First-principles data

## the third intermediate in the aqueous cleavage of the Si-O bond of SiF3-OSi(OH)3 (a cluster model of SiO2) by F⁻, 2 further explicit waters, etchant at 1 mol/L, associative path; at this point: adduct
B3LYP-D4/C-PCM results
Si-O distance (bond to the leaving group): 2.273 Å

## intermediate in the aqueous cleavage of the Si-F bond of Si(SiH3)3-F (a cluster model of silicon after a halogen's etch) by water, 6 further explicit waters, in pure water, associative path; at this point: adduct
B3LYP-D4/C-PCM results
Si-O distance (new bond): 1.924 Å

## the second transition state in the aqueous cleavage of the Si-O bond of Si(CH3)2(OH)-OSi(OH)3 (a cluster model of a low-k organosilicate) by HO2⁻ (keeping its O-O bond), 3 further explicit waters, etchant at 1 mol/L, associative path; at this point: Si-O breaks
B3LYP-D4/C-PCM results
Si-O distance (bond to the leaving group): 2.406 Å
magnitude of the imaginary frequency: 101 cm-1

## first transition state in the aqueous cleavage of the Si-O bond of SiF3-OGa(OH)2(H2O) (a cluster model of a silicate of Ga) by OH⁻, 3 further explicit waters, etchant at 1 mol/L, associative path; at this point: Si-O forms
B3LYP-D4/C-PCM results
Si-O distance (bond to the leaving group): 1.573 Å
magnitude of the imaginary frequency: 68 cm-1
Si-O distance (forming bond): 2.450 Å
angle between the forming bond and the bond to the leaving group: 85 degrees

## third intermediate of the wet etch of SiO₂ by aqueous H₃PO₄, for cleavage of the Si-O bond of the cluster SiF₃-OSiH₃, 4 further explicit waters, etchant at 1 mol/L, associative path; at this point: adduct
B3LYP-D4/C-PCM results
Si-O distance (bond to the leaving group): 1.844 Å

## first transition state in the aqueous cleavage of the Si-O bond of Si(CH3)2(OH)-OSi(OH)3 (a cluster model of a low-k organosilicate) by HF2⁻ with NH4⁺, 3 further explicit waters, etchant at 1 mol/L, its parts already together, associative path; at this point: Si-F forms
B3LYP-D4/C-PCM results
Si-O distance (bond to the leaving group): 1.649 Å
magnitude of the imaginary frequency: 127 cm-1
Si-F distance (forming bond): 2.248 Å
angle between the forming bond and the bond to the leaving group: 82 degrees

## intermediate in the aqueous cleavage of the Si-O bond of Si(OSiH3)2(O⁻)-OSiH3 (a cluster model of SiO2 in an alkali) by HF2⁻, 3 further explicit waters, etchant at 1 mol/L, associative path; at this point: adduct
B3LYP-D4/C-PCM results
remark: continuum solvation is poor at so high a charge
Si-O distance (bond to the leaving group): 1.678 Å
Si-F distance (new bond): 1.750 Å
angle between the new bond and the bond to the leaving group: 88 degrees

## the intermediate in the aqueous cleavage of the Si-O bond of Si(OH)2-O in the ring Si(OH)2O(SiH2O) (a cluster model of strained SiO2) by HF2⁻ with NH4⁺, 3 further explicit waters, etchant at 1 mol/L, its parts already together, associative path; at this point: adduct
B3LYP-D4/C-PCM results
Si-O distance (bond to the leaving group): 1.841 Å
Si-F distance (new bond): 1.699 Å
angle between the new bond and the bond to the leaving group: 173 degrees